First-principles data

formula & space group & theory & result \\
\hline
Ca$_2$CoHfO$_6$ & #14 & r2SCAN+U & zz component of the Ca electric-field-gradient tensor in its principal axis system -2.17 ×10²¹ V/m²; asymmetry parameter of the electric field gradient at Ca 0.45; Ca quadrupolar coupling constant C$_Q$ (absolute value) 2.14 MHz; highest zero-field quadrupole resonance frequency of the Ca nuclei 0.449 MHz; zz component of the Co electric-field-gradient tensor in its principal axis system 14.0 ×10²¹ V/m²; asymmetry parameter of the electric field gradient at Co 0.24 \\
BaIrO$_4$ & #2 & r²SCAN & zz component of the Ba electric-field-gradient tensor in its principal axis system 8.91 ×10²¹ V/m²; asymmetry parameter of the electric field gradient at Ba 0.07; Ba quadrupolar coupling constant C$_Q$ (absolute value) 50.8 MHz; highest zero-field quadrupole resonance frequency of the Ba nuclei 25.4 MHz \\
RbIn$_3$Br$_6$ & #14 & r2SCAN+rVV10 & zz component of the Rb electric-field-gradient tensor in its principal axis system -2.92 ×10²¹ V/m²; asymmetry parameter of the electric field gradient at Rb 0.97; Rb quadrupolar coupling constant C$_Q$ (absolute value) 9.42 MHz; highest zero-field quadrupole resonance frequency of the Rb nuclei 5.39 MHz \\
La$_3$B$_2$N$_3$ & #10 & r²SCAN & zz component of the B electric-field-gradient tensor in its principal axis system -2.17 ×10²¹ V/m²; asymmetry parameter of the electric field gradient at B 0.24; B quadrupolar coupling constant C$_Q$ (absolute value) 2.13 MHz; highest zero-field quadrupole resonance frequency of the B nuclei 1.08 MHz \\
Hf3Ni2RhGa3 & P-62m & r²SCAN & zz component of the Hf electric-field-gradient tensor in its principal axis system -4.07 ×10²¹ V/m²; asymmetry parameter of the electric field gradient at Hf 0.73; Hf quadrupolar coupling constant C$_Q$ (absolute value) 332 MHz; highest zero-field quadrupole resonance frequency of the Hf nuclei 67.1 MHz; zz component of the Ni electric-field-gradient tensor in its principal axis system 5.76 ×10²¹ V/m²; asymmetry parameter of the electric field gradient at Ni 0.00 \\
PtSn$_3$S$_8$ & #166 & r2SCAN+rVV10 & zz component of the Sn electric-field-gradient tensor in its principal axis system 4.40 ×10²¹ V/m²; asymmetry parameter of the electric field gradient at Sn 0.42 \\
SrCo$_3$P$_2$ & #12 & r²SCAN & zz component of the Sr electric-field-gradient tensor in its principal axis system -4.10 ×10²¹ V/m²; asymmetry parameter of the electric field gradient at Sr 0.01; Sr quadrupolar coupling constant C$_Q$ (absolute value) 30.2 MHz; highest zero-field quadrupole resonance frequency of the Sr nuclei 5.03 MHz \\
La2Pd2Zn3 & C2/m & r²SCAN & zz component of the La electric-field-gradient tensor in its principal axis system -7.64 ×10²¹ V/m²; asymmetry parameter of the electric field gradient at La 0.76; La quadrupolar coupling constant C$_Q$ (absolute value) 38.1 MHz; highest zero-field quadrupole resonance frequency of the La nuclei 7.66 MHz; zz component of the Pd electric-field-gradient tensor in its principal axis system 14.1 ×10²¹ V/m²; asymmetry parameter of the electric field gradient at Pd 0.43 \\